{"compound": "AuRhBa₅", "space_group": "C2/c, No. 15", "method": "DFT (r2SCAN)", "field gradient Vzz (Au) [×10²¹ V/m²]": -29.6, "field gradient's asymmetry (Au)": 0.24, "quadrupole coupling size (Au) [MHz]": 391, "highest NQR line (Au) [MHz]": 197}
{"compound": "InMgSr₂", "space_group": "Cmcm, No. 63", "method": "DFT (r2SCAN)", "quadrupole coupling size (Mg) [MHz]": 7.94, "highest NQR line (Mg) [MHz]": 2.21, "field gradient Vzz (In) [×10²¹ V/m²]": -3.74, "field gradient's asymmetry (In)": 0.80, "quadrupole coupling size (In) [MHz]": 69.8, "highest NQR line (In) [MHz]": 11.0}